First-principles data

spinel Rh2MgO4, without spin polarization; r2SCAN; bulk modulus: 188 GPa
Ho2GeO5 (P21/c); r2SCAN (remark: 4f moments left out); net moment: 0.00 μB per atom
RhSc3S6 (Fdd2); r²SCAN+rVV10; density: 3.62 g/cm³; energy above competing phases: 118 meV/atom; cohesive energy: 5.40 eV/atom
PbTiHfN(0001) slab (P-6m2); r2SCAN (remark: on the Hf side of (0001), next to Hf); energy of H2O's fragments side by side in r2SCAN: -3.65 eV
Pb3Hf6C4 (P63/mmc); r2SCAN; net moment: 0.00 μB per atom
PtCa2(010) slab (Pnma); r2SCAN; work function: 2.74 eV
CoMgSi (P4/nmm), elements: metals; r2SCAN; energy of the cheapest swap of two unlike atoms: 2.40 eV
ZrSc5N4(10-18) slab (P63/mmc); r²SCAN+rVV10; surface energy: 2.18 J/m²